At the ωB97M-V/C-PCM//B3LYP-D4 level, the aqueous reaction H2O2 + H14OSi9 (SMILES O[Si]12[SiH2][SiH]3[SiH2][SiH]([SiH2][SiH]1[SiH2]3)[SiH2]2) → H2O + H14O2Si9 (SMILES O[Si]12O[SiH2][SiH]3[SiH2][SiH]([SiH2][SiH]1[SiH2]3)[SiH2]2) (1 M undissociated species in pure water, implicit solvent only) (remark: checked against only a few measurements) shows a Gibbs energy of reaction at 25 °C of -510.2 kJ/mol. At the scalar-relativistic ωB97M-V level, an isolated neutral C–Sb atom pair (zero of energy at infinitely separated atoms, lowest electronic state obtained) (remark: not checked against measurements) shows an interaction energy (0.2 Å apart) of 5875.8 eV, an interaction energy (0.25 Å apart) of 3663.4 eV, an interaction energy (0.3 Å apart) of 2405.5 eV, an interaction energy (0.35 Å apart) of 1662.5 eV, an interaction energy (0.4 Å apart) of 1199.8 eV and an interaction energy (0.45 Å apart) of 887.2 eV. At the r2SCAN+rVV10 level, SiH(NMe2)3 adsorbed on TiN(111), with a full layer of NH in the places of the next N (molecular adsorption, coverage 1.08 nm⁻²) (remark: an idealized termination) shows a net Bader charge on the adsorbate of 0.00 e and a work function change on adsorption of 0.15 eV. At the DFT (PBEsol) level, the band of the antisymmetric C-H stretch of CH3 bonded to C (2 modes per cell) at the reacting site after the step O-H* + Si(nPr)(OMe)3 → O-Si(nPr)(OMe)2* + MeOH on Q³ α-cristobalite SiO2(101) surface (4.9 SiOH nm⁻²) (cell area 1.6 nm²) (remark: not checked against measurements; the product may have lower forms) shows an infrared intensity (per cell, field normal to the surface) of 18 km/mol. According to HSE06 on r2SCAN geometries, an O atom (bonded to 1 In and 3 Zn; 3.64 Å from the defect) at an O vacancy (charge +2; the missing O was bonded to 3 In; nearest metals In at 2.1 Å, In at 2.3 Å, In at 2.9 Å, Zn at 2.9 Å and Zn at 3.1 Å) in amorphous In-Zn oxide (In:Zn = 1:5) (remark: such values missed their lab check; a learned potential made the glass; includes a lasting rearrangement of the glass) has a quadrupole coupling C_Q of ¹⁷O of -2.04 MHz. According to scalar-relativistic MP2, an isolated pair of neutral Sr and Sb atoms (lowest electronic state found, relative to the separate atoms) (remark: not checked against measurements) has an interaction energy (0.9 Å apart) of 371.3 eV, an interaction energy (1 Å apart) of 242.2 eV, an interaction energy (1.1 Å apart) of 163.5 eV, an interaction energy (1.2 Å apart) of 112.7 eV, an interaction energy (1.3 Å apart) of 78.18 eV and an interaction energy (1.4 Å apart) of 54.23 eV. According to scalar-relativistic CCSD(T), an isolated pair of neutral H and Xe atoms (lowest electronic state found, head-on collision, by centre-of-mass energy) (remark: not checked against measurements) has a distance of closest approach (at 1 eV) of 1.835 Å, a distance of closest approach (at 3 eV) of 1.464 Å, a distance of closest approach (at 10 eV) of 1.110 Å, a distance of closest approach (at 30 eV) of 0.836 Å, a distance of closest approach (at 100 eV) of 0.567 Å and a distance of closest approach (at 300 eV) of 0.3681 Å. According to DFT (PBEsol), polar Pca2₁ orthorhombic ZrO2 ((111) thin film under -3% biaxial strain) (remark: not checked against measurements) has a lattice constant a of 5.187 Å, a lattice constant b of 5.001 Å and a lattice constant c of 5.024 Å.